* Ti₃TeO₈ (#13): hybrid DFT (HSE06) optical permittivity ε_opt 5.71, minimum optical phonon frequency at q = 0 48 cm^-1, highest zone-centre vibrational frequency including the LO shift 854 cm^-1
* Sc₄TiO₈ (#8): DFT (r2SCAN) optical permittivity ε_opt 4.19, minimum optical phonon frequency at q = 0 49 cm^-1, highest zone-centre vibrational frequency including the LO shift 823 cm^-1, mean infrared-active phonon frequency 102 cm^-1
* β-Al2TiO5 (Cmcm): DFT (r2SCAN) optical permittivity ε_opt 3.85, minimum optical phonon frequency at q = 0 167 cm^-1, highest zone-centre vibrational frequency including the LO shift 957 cm^-1, ω_min of the polar optical modes 167 cm^-1, birefringence in the static limit 1.89
* Fe₂TiO₅ (ferric titanate) (#36): HSE06, on the structure from r2SCAN+U optical permittivity ε_opt 5.16
* KRuO₃ (#194): HSE06, on the structure from r2SCAN optical permittivity ε_opt 9.08
* SnMo4Tc2Se8 (P-1): DFT (r2SCAN) optical permittivity ε_opt 18.23
* LiBiS₂ (#227): DFT (r2SCAN) optical permittivity ε_opt 8.53, minimum optical phonon frequency at q = 0 40 cm^-1, highest zone-centre vibrational frequency including the LO shift 306 cm^-1, mean infrared-active phonon frequency 66 cm^-1
* Ba₃Tm₄O₉ (#155): hybrid DFT (HSE06) optical permittivity ε_opt 3.69, minimum optical phonon frequency at q = 0 17 cm^-1, highest zone-centre vibrational frequency including the LO shift 689 cm^-1